| formula | system | functional | remark | result |
|---|---|---|---|---|
| Sb-doped 2H-MoSe2 (P63/mmc) with 1% of Se sites substituted (3.2×10²⁰ cm⁻³) | bulk layered compound, periodic impurities in the neutral charge state, lattice vectors from r2SCAN+rVV10 before doping, SOC off | r2SCAN on r2SCAN+rVV10 geometries | the same calculation in HSE06 missed its lab check | optical effective mass along c of the undoped host in the rigid-band approximation at the same hole concentration 1.24 mₑ; optical effective mass perpendicular to the c axis of the undoped host in the rigid-band approximation at the same hole concentration 0.864 mₑ |
| Zn2SnO4 (P4122) doped to 3.1×10²¹ cm⁻³ with Cl on the O sublattice (6.25% of sites) | periodic array of neutral dopants, site beside 3 Zn and 1 Sn, at the undoped r2SCAN lattice, no spin-orbit coupling | r2SCAN | the same calculation in HSE06 missed its lab check | optical effective mass for E ∥ c (pure host, rigid bands, equal electron count) 0.580 mₑ; in-plane (⊥ c) electron optical mass for the rigid-band host at equal carrier concentration 0.596 mₑ |
| GaAlAs2:Mg (P-4m2, [Mg] = 6.8×10²⁰ cm⁻³, 6.25% of Al sites) | ordered alloy phase, periodic dopants in the neutral charge state, undoped r2SCAN lattice vectors, spin-orbit effects omitted | TASK on r2SCAN geometries | the same calculation in HSE06 missed its lab check | optical effective mass along c of the undoped host in the rigid-band approximation at the same hole concentration 0.475 mₑ; optical effective mass perpendicular to the c axis of the undoped host in the rigid-band approximation at the same hole concentration 0.480 mₑ |
| GaAlAs2 (P-4m2) containing 1.4×10²¹ Si atoms/cm³ in place of 12.5% of the Al atoms | ordered alloy phase, periodic dopants in the neutral charge state, undoped r2SCAN lattice vectors, spin-orbit effects omitted | HSE06 on r2SCAN geometries | this method missed its lab check | optical effective mass for E ∥ c (pure host, rigid bands, equal electron count) 0.390 mₑ; in-plane (⊥ c) electron optical mass for the rigid-band host at equal carrier concentration 0.341 mₑ |
| InN (P63mc) with Sn on 1.39% of the In sites (4.5×10²⁰ cm⁻³) | periodic array of neutral dopants, at the undoped r2SCAN lattice, no spin-orbit coupling | r2SCAN | the same calculation in HSE06 missed its lab check | optical effective mass for E ∥ c (pure host, rigid bands, equal electron count) 0.314 mₑ; in-plane (⊥ c) electron optical mass for the rigid-band host at equal carrier concentration 0.344 mₑ |
| Si3Ge (P-4m2) with Sb on 0.521% of the Si sites (1.9×10²⁰ cm⁻³) | ordered alloy, periodic array of neutral dopants, site beside 2 Si and 2 Ge, at the undoped r2SCAN lattice, site symmetry mm2, no spin-orbit coupling | TASK on r2SCAN geometries | the same calculation in HSE06 missed its lab check; another form is close in energy, and other methods may prefer it | optical effective mass for E ∥ c (pure host, rigid bands, equal electron count) 0.290 mₑ; in-plane (⊥ c) electron optical mass for the rigid-band host at equal carrier concentration 0.611 mₑ |
| InGaZnO4 (R3m) with W on 6.25% of the Zn sites (7.7×10²⁰ cm⁻³) | crystal with Ga and Zn in separate layers, periodic array of neutral dopants, at the undoped r2SCAN lattice, site symmetry 3m, no spin-orbit coupling | TASK on r2SCAN geometries | the same calculation in HSE06 missed its lab check | optical effective mass for E ∥ c (pure host, rigid bands, equal electron count) 0.655 mₑ; in-plane (⊥ c) electron optical mass for the rigid-band host at equal carrier concentration 0.456 mₑ |
| Zn2SnO4 (P4122) doped to 3.1×10²¹ cm⁻³ with Mo on the Zn sublattice (12.5% of sites) | charge-neutral periodic doping, site bonded to 6 oxygen atoms, cell fixed to the undoped r2SCAN lattice, no spin-orbit interaction | r2SCAN | the same calculation in HSE06 missed its lab check | optical effective mass for E ∥ c (pure host, rigid bands, equal electron count) 0.580 mₑ; in-plane (⊥ c) electron optical mass for the rigid-band host at equal carrier concentration 0.596 mₑ |